Calculated properties

We ran GGA-PBEsol on O at a vacancy of Cu near Cu on Al's site in trigonal Cu₂Al₃ (P3̄m1) (replacing one 1a Al atom) (remark: not checked against measurements) and found that its formation energy relative to that of interstitial O next to a vacancy of Al, vacancy on the 1an Al site is -1.00 eV.